First-principles data

When a surface Ir atom (bonded to 9 Ir, and to I and Hf of the adsorbate; 0.1 Å above the adsorbate-free surface's top heavy atom; one of 3 alike) beside intact adsorbed HfI4 on adsorbate-free Ir(111) (coverage 0.98 per nm²) is calculated with PBEsol ΔSCF on r2SCAN+rVV10 geometries (remark: its lab check passed, but had no case like this; partly dissociated, with a bond stretched by over 18%; at best metastable, as a reacted form is lower), the EB(Ir 4f7/2) (EF = 0, calibrated to one experimental line) is 60.44 eV and the Ir 4f7/2 BE shift from the substrate signal is -0.37 eV.